Simulation summary

Q: What does LAK give for B4 Ti3 [Immm] (r2SCAN-optimized geometry with lattice parameters a < b < c)?
A: The ballistic conductance per area (across the (111) plane) is 0.605 ×10¹⁵ S/m².

Q: What does r2SCAN meta-GGA give for Ga1 Pt3 [I4/mcm] (DFT-r2SCAN optimised crystal structure) (remark: the lattice has imaginary phonons at 295 K in one or more functionals)?
A: The ballistic conductance per area (across the (001) plane) is 0.503 ×10¹⁵ S/m², the ballistic conductance per area (across the (100) plane) is 0.576 ×10¹⁵ S/m², the ballistic conductance per area (across the (110) plane) is 0.595 ×10¹⁵ S/m², the ballistic conductance per area (across the (101) plane) is 0.576 ×10¹⁵ S/m² and the ballistic conductance per area (across the (111) plane) is 0.584 ×10¹⁵ S/m².